DFT results

At the r²SCANh level, intermetallic K2PtBi2 (Cmcm) shows a volume of 33.6 Å³/atom.
At the hybrid DFT (HSE06) level, barium tungsten oxide (BaWO4) (I-42m) shows a computed least direct gap of 6.31 eV.